Formula; Space group; System; Method; Remark; Result
intermetallic TaCo2; Fd-3m; Mo_Ta center, 1-in-8 replacement; PBEsol+DMFT; -; "largest screened d-shell local moment in the paramagnetic phase 0.244 Bohr magnetons; highest instantaneous on-site magnetic moment of the d electrons 1.781 Bohr magnetons"
intermetallic Ti6CoGa2; P-62m; Mn_Ti center (14-fold site), doped with 16.7% manganese; PBEsol+DMFT; -; "largest screened d-shell local moment in the paramagnetic phase 0.818 Bohr magnetons; highest instantaneous on-site magnetic moment of the d electrons 2.219 Bohr magnetons"
Y4NbN5 (yttrium niobium nitride); I4; (110)-oriented surface, film 5.3 angstroms in thickness; PBEsol+DMFT; -; "largest screened d-shell local moment in the paramagnetic phase 0.155 Bohr magnetons; highest instantaneous on-site magnetic moment of the d electrons 1.553 Bohr magnetons; quasiparticle mass renormalisation 1.047"
Fe3Co3Ga2; Pmmm; -; PBEsol+DMFT; -; "largest screened d-shell local moment in the paramagnetic phase 2.461 Bohr magnetons; highest instantaneous on-site magnetic moment of the d electrons 2.698 Bohr magnetons"
CoNi4Cu5; C2/m; (100) surface, 12.4 Å film; PBEsol+DMFT; -; "largest screened d-shell local moment in the paramagnetic phase 1.305 Bohr magnetons; highest instantaneous on-site magnetic moment of the d electrons 1.723 Bohr magnetons; quasiparticle mass renormalisation 2.958"
intermetallic Fe4PtPd; F-43m; -; PBEsol+DMFT; -; "largest screened d-shell local moment in the paramagnetic phase 1.998 Bohr magnetons; highest instantaneous on-site magnetic moment of the d electrons 2.456 Bohr magnetons"
Sr3Zr2RuO9 (strontium zirconium ruthenium oxide); P4/mmm; -; PBEsol+DMFT; -; "largest screened d-shell local moment in the paramagnetic phase 1.493 Bohr magnetons; highest instantaneous on-site magnetic moment of the d electrons 1.960 Bohr magnetons"
Mg2Ni3As; R-3m; -; PBEsol+DMFT; -; "largest screened d-shell local moment in the paramagnetic phase 0.051 Bohr magnetons; highest instantaneous on-site magnetic moment of the d electrons 0.935 Bohr magnetons"
intermetallic Rh2NiSn; Fm-3m; Co_Rh center, 1-in-16 replacement; PBEsol+DMFT; -; "largest screened d-shell local moment in the paramagnetic phase 0.948 Bohr magnetons; highest instantaneous on-site magnetic moment of the d electrons 1.577 Bohr magnetons"
rhombohedral perovskite LaNiO3; -; -; PBEsol+DMFT; -; "largest screened d-shell local moment in the paramagnetic phase 0.574 Bohr magnetons; highest instantaneous on-site magnetic moment of the d electrons 1.357 Bohr magnetons; quasiparticle mass renormalisation 2.700"
intermetallic PdGa4Al; I4/mcm; neutral Ga_Al center, supercell of 24 atoms; PBEsol+DMFT; -; "largest screened d-shell local moment in the paramagnetic phase 0.000 Bohr magnetons; highest instantaneous on-site magnetic moment of the d electrons 0.784 Bohr magnetons"
Zr2TiC2; C2/m; -; PBEsol+DMFT; -; "largest screened d-shell local moment in the paramagnetic phase 0.086 Bohr magnetons; highest instantaneous on-site magnetic moment of the d electrons 1.537 Bohr magnetons; quasiparticle mass renormalisation 1.072"
intermetallic Rh4Pt; I4/m; -; PBEsol+DMFT; -; "largest screened d-shell local moment in the paramagnetic phase 0.157 Bohr magnetons; highest instantaneous on-site magnetic moment of the d electrons 1.318 Bohr magnetons"
Sr2FeTaO6; P21/c; -; PBEsol+DMFT; not the ground state; "largest screened d-shell local moment in the paramagnetic phase 4.691 Bohr magnetons; highest instantaneous on-site magnetic moment of the d electrons 4.720 Bohr magnetons"
TiWO4; Pnc2; -; PBEsol+DMFT; -; "largest screened d-shell local moment in the paramagnetic phase 0.163 Bohr magnetons; highest instantaneous on-site magnetic moment of the d electrons 1.243 Bohr magnetons; quasiparticle mass renormalisation 1.103"
intermetallic MgRuIrSn; F-43m; -; PBEsol+DMFT; -; "largest screened d-shell local moment in the paramagnetic phase 0.044 Bohr magnetons; highest instantaneous on-site magnetic moment of the d electrons 1.362 Bohr magnetons"